Simulation summary

We ran r²SCAN on Ba5Ge2Bi (I4/mcm) and found that its a-axis length is 8.887 Å and its cell length c is 16.28 Å.